According to PBEsol, O8 Si1 W3 in No. 71 has a volume per atom of 10.2 Å3/atom.